* protonolysis reaction SiHCl3(g) + CH3C(O)OH(g) → SiCl3OC(CH3)(O)(g) + H2(g): ωB97X-D3(BJ) Si–H bond distance (reacting bond, first reactant) 1.47 Å, Mayer bond order of the reacting Si-H bond in the first reactant 0.94, Si Hirshfeld charge (first reactant) 0.35 e, H–O bond length (reacting bond, second reactant) 0.97 Å, H–O Mayer bond order in the second reactant (reacting bond) 0.95
* first transition state in the aqueous oxidation of the Si-H bond of Si(SiH3)3-H (a cluster model of silicon) by HO2⁻, 4 further explicit waters, etchant at 1 mol/L, multistep oxidation; at this point: Si-O forms: B3LYP-D4/C-PCM length of the Si–H bond to the leaving group 1.540 Å, magnitude of the unstable-mode frequency 80 cm⁻¹, Si···O distance for the bond being formed 2.281 Å, angle of the bond being formed to the leaving-group bond 178 degrees
* second transition state in the aqueous cleavage of the Si-H bond of Si-H on the dimer of a nine-atom cage cut from Si(100) and capped with H (a cluster model of silicon) by OH⁻ with N(CH3)4⁺, 3 further explicit waters, etchant at 1 mol/L, its parts already together, associative path; at this point: Si-H breaks and H transfer: B3LYP-D4/C-PCM length of the Si–H bond to the leaving group 2.119 Å, magnitude of the unstable-mode frequency 1259 cm⁻¹
* oxidative addition (OA) saddle point of the gas-phase reaction PtCl2(CO) + SiHCl3 → PtH(SiCl3)Cl2(CO), via the spin-singlet route: ωB97X-D3(BJ) length of the breaking Si–H bond 1.49 Å, order of the breaking silicon-hydrogen bond from Mayer analysis 0.84, incipient Pt–Si bond distance 2.95 Å, Mayer bond order of the developing platinum–silicon bond 0.06, incipient Pt–H bond distance 2.09 Å, Mayer bond order of the developing platinum–hydrogen bond 0.11